Calculated properties

rev-vdW-DF2//r2SCAN+rVV10 gives the etch step (*O)3Si(OH) + HF(g) + NH3(g) → (*O)2SiF(OH) + *OH + NH3(g) (HF breaking the Si-O back bond, with NH3 as the proton's relay) on a-SiO2, surface OH number density = 4.1 per nm² (initial d(Si–O) = 1.60, 1.63, 1.64, 1.64 Å at one Si site, 1.45 nm² supercell) (remark: not checked against measurements; a better way to the gas may need less; one patch of a glass that a learned potential made; one site of one small amorphous model; the surface is metastable, as it has a lower form) an E_des of the gaseous product of 0.70 eV. rev-vdW-DF2//r2SCAN+rVV10 predicts that the etch step (*Si)GeCl3 + *Si-Cl → *Si-*Si + GeCl4(g), where the two that stay were already bonded before the step (GeCl4 leaving, with a neighbour's Cl; once the site has reacted with 2 Cl2; Ge in place of the reacting Si atom) on Si(100)-(2×1), with one Cl on each dimer atom (1.18 nm² cell) (remark: r2SCAN+rVV10 missed its lab check on desorption; a better way to the gas may need less; includes the strain of a crowded layer) has an E_des of the gaseous product of 0.35 eV.